Computed values

According to LDA + Kubo-Greenwood on PBEsol geometries, site-exchange disorder in Cu-Al compound Cu₂Al₃ [P3̄m1, trigonal] (long-range order parameter 0.75, where 1 is ordered and 0 random, atoms at rest, averaged over directions) (remark: not checked against measurements; a cell changed shape, which a film might not allow) has a ρ_res of 35.4 μΩ-cm.